Computed values

When Ni4PdSc5 (space group #123) is calculated with HSE06, the density of states within about 0.2 eV of the Fermi level is 0.520 states/eV per atom. We ran HSE06 on the In(11-20) surface (space group #176) (film 8.8 angstroms in thickness) (remark: doubtful) and found that its density of states within about 0.2 eV of the Fermi level is 0.341 states/eV per atom. We ran PBEsol on a (001) film of CoNi (approximately 8 Å in thickness, {10-11}-oriented with respect to the parent hexagonal axes) and found that its density of states within about 0.2 eV of the Fermi level is 1.234 states/eV per atom, its spin polarisation near the Fermi level is -74.60 % and its largest spin moment on one atom is 1.742 μB. We ran HSEsol on the (100) surface of VPd7 (space group I4/mmm) (7.7 Å film) and found that its density of states within about 0.2 eV of the Fermi level is 0.471 states/eV per atom. We ran PBEsol on the Mo4VW8(10-11) surface (space group #166) (film 3.8 angstroms in thickness) and found that its density of states within about 0.2 eV of the Fermi level is 1.181 states/eV per atom. When the Ir3Pt(110) surface (space group #123) (film 9.6 angstroms in thickness) is calculated with r2SCAN+SOC, the density of states within about 0.2 eV of the Fermi level is 1.154 states/eV per atom. We ran LDA on the Ag4Ba3Sn2(010) surface (space group #12) (film 7.2 angstroms in thickness) and found that its density of states within about 0.2 eV of the Fermi level is 0.633 states/eV per atom. We ran r2SCAN on the (100) surface of SrAgCu (space group I-4m2) (8.5 Å film) and found that its density of states within about 0.2 eV of the Fermi level is 0.501 states/eV per atom. We ran HSE06 on alpha-PdTi and found that its density of states within about 0.2 eV of the Fermi level is 0.780 states/eV per atom and its mean Fermi velocity is 4.196 10⁵ m/s. We ran r2SCAN on the CoRh4(11-20) surface (space group #166) (film 7.9 angstroms in thickness) and found that its density of states within about 0.2 eV of the Fermi level is 1.297 states/eV per atom, its spin polarisation near the Fermi level is -4.11 % and its largest spin moment on one atom is 2.237 μB. We ran PBEsol on the IrNb8(100) surface (space group #139) (film 9.7 angstroms in thickness) and found that its density of states within about 0.2 eV of the Fermi level is 1.175 states/eV per atom. When the AuBaGa2(001) surface (space group #63) (film 7.2 angstroms in thickness) is calculated with WC, the density of states within about 0.2 eV of the Fermi level is 0.534 states/eV per atom.